Simulation summary

α-aluminum oxide in R-3c, Ca-Cl pair (Ca$_{\mathrm{Al}}$–Cl$_{\mathrm{O}}$), charge +2, spin 1, about C1 symmetry, nucleus: Al with 6 O at 1.78 to 2.24 Å, 2.24 Å from the atom with the most spin / HSE / quadrupole coupling eQVzz/h of ²⁷Al: -7.74 MHz / field-gradient asymmetry η: 0.72 / net spin on the atom (in its Voronoi cell): -0.006 electrons / net s spin on the atom (in its PAW sphere): -0.002 electrons / net p spin on the atom (in its PAW sphere): -0.004 electrons / net d spin on the atom (in its PAW sphere): -0.001 electrons
wurtzite aluminum nitride, Mg-O pair (Mg$_{\mathrm{Al}}$–O$_{\mathrm{N}}$), charge +1, spin 1/2, about Cs symmetry, nucleus: Al with 4 N at 1.87 to 1.91 Å, 1.91 Å from the atom with the most spin / DD-PBE0 on HSE06 geometries / quadrupole coupling eQVzz/h of ²⁷Al: 5.36 MHz / net spin on the atom (in its Voronoi cell): -0.001 electrons